B3 AlP by SevenNet-0 (machine-learned potential) => Vickers hardness predicted by an empirical model 4.633 GPa, longitudinal sound velocity vl (polycrystalline) 7.415 km s⁻¹, polycrystalline transverse sound velocity 3.645 km s⁻¹, Debye temperature derived from elastic moduli 442.8 K [lab value: Vickers hardness = 9.4 GPa (zincblende), Debye temperature = 687 K (300 K)]
zinc-blende GaSb (F-43m) by optB86b-vdW (remark: doubtful) => Vickers hardness predicted by an empirical model 4.282 GPa, longitudinal sound velocity vl (polycrystalline) 3.978 km s⁻¹, polycrystalline transverse sound velocity 2.285 km s⁻¹, Debye temperature derived from elastic moduli 245.2 K [lab value: hardness = 450 kgf/mm² (zincblende), longitudinal speed of sound = 4.26 km/s (298 K), transverse speed of sound = 2.52 km/s, Debye temperature = 265 K (bulk value)]
zinc-blende GaP (F-43m) by LAK => Vickers hardness predicted by an empirical model 8.450 GPa, longitudinal sound velocity vl (polycrystalline) 6.231 km s⁻¹, polycrystalline transverse sound velocity 3.750 km s⁻¹, Debye temperature derived from elastic moduli 447.5 K [lab value: Knoop hardness = 945 kgf/mm² (zincblende), longitudinal speed of sound = 6.32 km/s (298 K), transverse speed of sound = 3.75 km/s, Debye temperature = 436 K (calorimetric, low-temperature limit)]
zinc-blende AsGa by r2SCAN => Vickers hardness predicted by an empirical model 7.102 GPa, longitudinal sound velocity vl (polycrystalline) 5.107 km s⁻¹, polycrystalline transverse sound velocity 2.994 km s⁻¹, Debye temperature derived from elastic moduli 348.1 K [lab value: Vickers hardness = 7.5 GPa (sphalerite, 50 g load), longitudinal speed of sound = 5150 m/s, transverse speed of sound = 3.35 km/s (300 K), Debye temperature = 360 K (effective value at 300 K)]
InSb-I by optB86b-vdW (remark: doubtful) => Vickers hardness predicted by an empirical model 2.798 GPa, longitudinal sound velocity vl (polycrystalline) 3.414 km s⁻¹, polycrystalline transverse sound velocity 1.832 km s⁻¹, Debye temperature derived from elastic moduli 185.2 K [lab value: microindentation hardness = 217 kgf/mm² (zincblende, polycrystal), longitudinal speed of sound = 3.66 km/s (298 K), transverse speed of sound = 1.91 km/s (293 K), Debye temperature = 203 K (zincblende, 300 K)]